DFT results

Formula	Symmetry	Functional	Remark	Enthalpy of mixing ΔH_mix from the R3̄m end members Ti₂PbN and Ti₂SiN [meV per atom]
Ti₄PbSiN₂	P2/m, monoclinic	BEEF-vdW	doubtful: it includes the strain energy of another functional's geometry	48.74
Ti₈PbSi₃N₄	R3̄m, rhombohedral	DFT-r2SCAN	doubtful: the cell and its end members may not have kept one structure	36.43